First-principles data

According to ωB97X-D3(BJ), gaseous Cu(OH)2⁺ (triplet, cation of: dihydroxocopper) has a zero-point energy of 0.629 eV, a lowest harmonic wavenumber of 99 cm-1 and a highest harmonic wavenumber of 3717 cm-1.
According to RPBE ΔSCF on r2SCAN+rVV10 geometries, a surface Ru atom (bonded to 6 Al and 4 Ru, and to Si and Br of the adsorbate; 0.2 Å above the adsorbate-free surface's top heavy atom) beside reacted SiBr4 (split into BrSi (on Ru), 2 × Br (on Al and Ru) and Br (on Ru)) on clean (110)-oriented RuAl surface (coverage 1.00 × 10¹⁴ cm⁻²) (remark: its lab check passed, but had no case like this; its calibration, in a metal, may not carry over; other products may be lower) has a core-level Ru 3d5/2 binding energy (from the Fermi level, calibrated to one measured line) of 279.09 eV.
At the optB88-vdW//r2SCAN+rVV10 level, H2 adsorbed on β-Si3N4(0001) with 6.0 OH and 6.0 NH per nm², carrying the product of O-H* + MoOF4 → O-MoOF3* + HF (surface cell area 1.50 nm²) (remark: not checked against measurements; the precursor's own reaction is doubtful; the slab has a lower form) shows a molecular adsorption energy (negative if bound) of -0.12 eV.
According to LDA, wurtzite Al$_{0.75}$Sc$_{0.25}$N:Si with 6.25% cation-site substitution and 2.08% of cation sites vacant for charge compensation ((0001) epitaxial film, 0% biaxial strain, alloy modeled by one Al$_{32}$Sc$_{12}$Si$_3$N$_{48}$ SQS) (remark: the same calculation in r2SCAN+rVV10 missed its lab check) has an optical permittivity perpendicular to c of 5.16 and an optical permittivity along c of 5.43.
At the DD-PBE0 on HSE06 geometries level, lanthanum replacing zirconium in monoclinic hafnium zirconium oxide HfZrO$_4$ (#7) (polar orthorhombic phase, Hf and Zr in alternate (001) planes, charge +2, spin 3/2, about C1 symmetry, nucleus: La with 8 O at 2.29 to 2.91 Å, part of the defect, 4.7 Å from the atom with the most spin) (remark: a lower, rearranged state exists; the ground state is unsure; the defect's images may have set the spin's place) shows a net spin on the atom (in its Voronoi cell) of 0.043 electrons.
According to PBEsol on HSE06 geometries, an oxygen interstitial in β-Ga$_2$O$_3$ (charge -1, spin 1/2, about Ci symmetry, nucleus: Ga with 4 O at 1.83 to 1.91 Å, 4.58 Å from the atom with the most spin, mean of 2 alike) (remark: this charge is never the stable one) has a quadrupole coupling eQVzz/h of ⁶⁹Ga of 25.5 MHz and a net spin on the atom (in its Voronoi cell) of 0.002 electrons.
According to r2SCAN on HSE06 geometries, the hydrogen-vacancy pair (H$_\text{i}$–V$_\text{C}$) in 3C-SiC (3C polytype, charge 0, spin 1/2, about C2v symmetry, nucleus: Si with 4 C at 1.87 to 1.89 Å, 3.0 Å from the atom with the most spin, mean of 4 alike) (remark: the isotropic part lacks core polarization) has an isotropic ²⁹Si hyperfine coupling a of -15.1 MHz and an axial ²⁹Si hyperfine coupling b (A∥ = a + 2b) of -1.26 MHz.
According to optB88-vdW//rev-vdW-DF2, the bond scission of adsorbed CH$_3$CH$_2$CH$_2$ that gives CH$_3$CHCH$_2$* and H* on ruthenium (10$\bar{1}$1) (remark: the same calculation in rev-vdW-DF2 missed its lab check) has an activation barrier from the adsorbed reactant of 0.22 eV.
At the ωB97M-V//ωB97X-D3(BJ) level, gaseous IrH2Cl3 (remark: a species has a lower, rearranged form) shows a ground-state spin multiplicity of 1.
According to HSE06 on r2SCAN geometries, a Zn atom (neighbours O at 1.95, 2.00, 2.00 and 2.08 Å; nearest metal In at 2.97 Å; 2.24 Å from the defect) at an O vacancy (charge +1; the missing O was bonded to 2 In, 1 Ga and 1 Zn; nearest metals Zn at 2.2 Å, In at 2.3 Å, In at 2.3 Å, Ga at 2.5 Å and Zn at 3.3 Å) in a-InGaZnO$_4$ (remark: not checked against measurements; a learned potential made the glass; the structure isn't a minimum in HSE06; it may ionize in a larger cell; the isotropic part lacks core polarization; this form is never the stable one in HSE06) has an isotropic ⁶⁷Zn hyperfine coupling of 30.3 MHz, a principal ⁶⁷Zn hyperfine value (smallest in size) of 26.3 MHz, a principal ⁶⁷Zn hyperfine value (middle in size) of 27.7 MHz and a principal ⁶⁷Zn hyperfine value (largest in size) of 37.0 MHz.
According to PBEsol, L12 Al$_3$Sc (#221) has a lattice constant a of 4.0712 Å. Measurements on Al3Sc (Pm-3m) find a = 4.1 Å (Cu3Au type).
At the r2SCAN+rVV10 level, OH adsorbate on a bare α-MoO$_3$(010) slab (undissociated, 0.77 molecules/nm²) shows a shortest nonbonded distance from adsorbate O to surface Mo of 3.41 Å and a largest change in O-H bond length on adsorption of 0.001 Å.
At the optB88-vdW//r2SCAN+rVV10 level, the reaction Ru(PhEt)(Et-chd·H)* + H2 → RuH(PhEt)(Et-chd·H)* + H* (with that H on an atom that held the fragment) on a-SiO$_2$ with 4.1 OH groups per nm² after chemisorption of Ru(PhEt)(Et-chd) at a surface O-H site to form O-Ru(PhEt)(Et-chd·H)* (surface cell area 1.45 nm²) (remark: not checked against measurements; a lower path may exist; one patch of a glass that a learned potential made; other bonds change too; the precursor's own reaction is doubtful; the saddle may be that of another motion; the slab has a lower form) shows an activation barrier (from the adsorbed state) of 0.80 eV and a transition-state energy (relative to the separated reactants) of 0.69 eV.
At the r²SCAN level, a vacancy on the germanium sublattice in zinc-blende SiGe (alloy with ordered site occupancy, spin-only moment 1 μ_B at charge state -1, 2 μ_B at charge state -2) (remark: the same atoms are lower as another defect; the spin is unsure; the carrier changes its orbital on the way; such barriers missed their lab check, and real ones can be far lower) shows a classical capture barrier from the configuration-coordinate curves (electron capture at charge -1) of 0.00 eV, a Marcus capture barrier (electron capture at charge -1) of 0.01 eV and a Marcus capture barrier (hole capture at charge -2) of 0.56 eV.
At the r²SCAN level, oxygen vacancy in amorphous In$_2$O$_3$ (sample of 21 electron-trapping sites, Fermi energy at the conduction band edge) (remark: a learned potential made the glass; not checked against measurements) shows a share of sites whose stable charge is +2 of 100 %.
According to r2SCAN-D4//PBE0-D3(BJ), the gas-phase reaction MoF5(OtBu) → MoF5 + OtBu (remark: not checked against measurements) has a bond dissociation enthalpy at 298 K of 304.8 kJ/mol.